Calculated properties

Q: What does HSE06 give for Mn6Si (space group R-3m, no. 166)?
A: The computed band gap is 0.0 eV.

Q: What does M06-SX give for WO3 (tungstia) (space group P-421m, no. 113) (-1.6% uniaxial strain along [001])?
A: The computed band gap is 3.2 eV.
Measurements on unstrained WO3 (P21/c) find a band gap of 2.6 eV (bulk).

Q: What does r²SCAN give for AlCuF4 (space group P-43m, no. 215) (at 6 GPa)?
A: The electron effective mass is 0.54 m_e.

Task: estimate the HSE06+D3(BJ) result for SnZrSSe3 (space group Cm, no. 8).
Answer: formation energy -1.0 eV/atom

Task: estimate the OFR2 result for SnPtZr6 (space group Pm-3, no. 200).
Answer: volume 21 Å³/atom

Task: estimate the r²SCAN result for Ir2PtCuCo2Si6 (space group Pm, no. 6).
Answer: density 9.144 g/cm³, mean distance to the nearest neighbour 2.293 Å, lattice constant a 6.052 Å, lattice constant b 3.756 Å, lattice constant c 7.666 Å and β of the conventional cell 104.4 °

Q: What does PBEsol+D3 give for ordered SrAuP0.5As0.5 (space group P-6m2, no. 187) (+2.4% uniaxial strain along [11-20], other dimensions held)?
A: The energy relative to the unstrained cell is 6.263 meV/atom and the uniaxial stress, positive in tension is 3.578 GPa.

Q: What does GGA-PBEsol give for ordered Ba0.25Sr0.75O2 (space group Fmmm, no. 69) (-1% uniaxial strain along [001])?
A: The volume is 15 Å³/atom.